We ran r²SCAN on SnTi2(10-10) surface (space group #194) (12.2 Å film) (remark: doubtful) and found that its density of states within about 0.2 eV of the Fermi energy is 0.934 states/eV per atom.
We ran GGA-PBEsol on MoTi3(110) surface (space group #74) (9.0 Å film) and found that its density of states within about 0.2 eV of the Fermi energy is 1.502 states/eV per atom.
We ran rVV10 on an isolated sheet of HfSeTe (space group #12) (2 layers) and found that its density of states within about 0.2 eV of the Fermi energy is 0.132 states/eV per atom.
When Pt2NbMg (space group #123) is calculated with r²SCAN, the density of states within about 0.2 eV of the Fermi energy is 0.371 states/eV per atom.